r2SCAN+rVV10 predicts that FeNbTe3 in P21/m (at 300 K) has a lattice thermal conductivity within one 100 nm grain (a) of 0.88 W/(m K), a lattice thermal conductivity within one 100 nm grain (b) of 5.3 W/(m K) and a lattice thermal conductivity within one 100 nm grain (c) of 2.7 W/(m K).
r²SCAN gives triclinic Cu1 K6 O8 Si2 in P-1 (at 300 K) a lattice thermal conductivity within one 100 nm grain (a) of 1.0 W/(m K), a lattice thermal conductivity within one 100 nm grain (b) of 1.0 W/(m K) and a lattice thermal conductivity within one 100 nm grain (c) of 1.3 W/(m K).
r2SCAN+U predicts that NiFeGaO4 in Imma (at 300 K) has a lattice thermal conductivity within one 100 nm grain (a) of 11 W/(m K), a lattice thermal conductivity within one 100 nm grain (b) of 12 W/(m K) and a lattice thermal conductivity within one 100 nm grain (c) of 11 W/(m K).
r2SCAN+U gives triclinic Cr1 F6 Si1 in P-1 (at 600 K) a lattice thermal conductivity within one 100 nm grain (a) of 2.0 W/(m K), a lattice thermal conductivity within one 100 nm grain (b) of 1.7 W/(m K) and a lattice thermal conductivity within one 100 nm grain (c) of 2.6 W/(m K).
r²SCAN gives ZrAs2O7 in C2/c (at 300 K) a lattice thermal conductivity within one 100 nm grain (a) of 4.0 W/(m K), a lattice thermal conductivity within one 100 nm grain (b) of 2.5 W/(m K) and a lattice thermal conductivity within one 100 nm grain (c) of 4.0 W/(m K).
r2SCAN+rVV10 predicts that CsErZnSe3 in Cmcm (at 300 K) has a lattice thermal conductivity within one 100 nm grain (a) of 2.1 W/(m K), a lattice thermal conductivity within one 100 nm grain (b) of 0.52 W/(m K) and a lattice thermal conductivity within one 100 nm grain (c) of 1.2 W/(m K).
r2SCAN+rVV10 predicts that tetragonal Mg1 Mn3 Te4 in P-4m2 (at 300 K) has a lattice thermal conductivity within one 100 nm grain (a) of 3.3 W/(m K), a lattice thermal conductivity within one 100 nm grain (b) of 3.3 W/(m K) and a lattice thermal conductivity within one 100 nm grain (c) of 2.9 W/(m K).
r2SCAN+U gives MnGa2O4 in I-4 (at 300 K) a lattice thermal conductivity within one 100 nm grain (a) of 7.5 W/(m K), a lattice thermal conductivity within one 100 nm grain (b) of 7.5 W/(m K) and a lattice thermal conductivity within one 100 nm grain (c) of 10 W/(m K).
r²SCAN gives orthorhombic Cr1 Se3 U1 in Pnma (at 300 K) a lattice thermal conductivity within one 100 nm grain (a) of 1.1 W/(m K), a lattice thermal conductivity within one 100 nm grain (b) of 1.0 W/(m K) and a lattice thermal conductivity within one 100 nm grain (c) of 0.77 W/(m K).
r2SCAN+U predicts that monoclinic TiO (at 300 K) has a lattice thermal conductivity within one 100 nm grain (a) of 12 W/(m K), a lattice thermal conductivity within one 100 nm grain (b) of 13 W/(m K) and a lattice thermal conductivity within one 100 nm grain (c) of 10 W/(m K).
r2SCAN+U gives triclinic Cr1 F6 Pd1 in P-1 (at 600 K) a lattice thermal conductivity within one 100 nm grain (a) of 3.9 W/(m K), a lattice thermal conductivity within one 100 nm grain (b) of 3.2 W/(m K) and a lattice thermal conductivity within one 100 nm grain (c) of 4.9 W/(m K).
r²SCAN gives monoclinic F7 Sm1 Zr1 in P2₁ (at 300 K) a lattice thermal conductivity within one 100 nm grain (a) of 0.97 W/(m K), a lattice thermal conductivity within one 100 nm grain (b) of 1.1 W/(m K) and a lattice thermal conductivity within one 100 nm grain (c) of 0.87 W/(m K).